crystal; case; functional; Seebeck coefficient α for a doping density of 1e+18/cm³ at 600 K [μV/K]; Seebeck coefficient α for a doping density of 1e+19/cm³ at 600 K [μV/K]; Seebeck coefficient α for a doping density of 1e+20/cm³ at 600 K [μV/K]
δ-aluminum hydroxide; CB electrons; r2SCAN with spin–orbit coupling; -475; -280; -111